First-principles data

WAl (space group P4/nmm) by DFT-r2SCAN -> modulus of rigidity (G) 124 GPa, modulus of elasticity in tension 309 GPa